Calculated properties

According to PBEsol, the BaO3RhSr(100) surface (C2/m, #12) (19.6 Å film) has a surface energy per unit area of 0.59 J/m².
According to EAM (force field), the CoNi2Ta(100) surface (I-4m2, #119) (7.2 Å film) has a surface energy per unit area of 2.14 J/m².
According to EAM (force field), the ordered Ta3W0.5Mo0.5(100) surface (I4/mmm, #139) (6.9 Å film) has a surface energy per unit area of 2.05 J/m².
According to WC, the In2Te(0001) surface (P-3m1, #164) (11.0 Å film) (remark: doubtful: it includes the strain energy of another functional's geometry) has a surface energy per unit area of 0.39 J/m².
According to SOGGA, the Fe2LaNP(100) surface (Cmcm, #63) (5.6 Å film) (remark: doubtful: it includes the strain energy of another functional's geometry) has a surface energy per unit area of 2.10 J/m².
At the SevenNet-0 (machine-learned potential) level, the (110) surface of Nb4WMo5 (P4/mmm) (6.8 Å film) shows a surface energy per unit area of 2.63 J/m².
At the LDA level, the (10-10) surface of Y2Ni3Cu (P63/mmc) (13.2 Å film) (remark: doubtful: it includes the strain energy of another functional's geometry) shows a surface energy per unit area of 1.65 J/m².
According to LDA, the B2Cr3(101) surface (P4/mbm, #127) (5.1 Å film) (remark: doubtful: it includes the strain energy of another functional's geometry) has a surface energy per unit area of 4.36 J/m².
At the HSEsol level, the Ni3Pt(100) surface (I4/mmm, #139) (9.0 Å film) (remark: doubtful: it includes the strain energy of another functional's geometry) shows a surface energy per unit area of 1.82 J/m².
According to HSE03, the Ag3Cu(110) surface (P4/mmm, #123) (8.0 Å film) (remark: doubtful: it includes the strain energy of another functional's geometry) has a surface energy per unit area of 0.92 J/m².
According to BEEF-vdW, the Nb2Pd(101) surface (I4/mcm, #140) (7.9 Å film) (remark: doubtful: it includes the strain energy of another functional's geometry) has a surface energy per unit area of 2.05 J/m².
At the HSE06 level, the Al2As3Ga(110) surface (Cmc21, #36) (12.0 Å film) shows a surface energy per unit area of 0.66 J/m².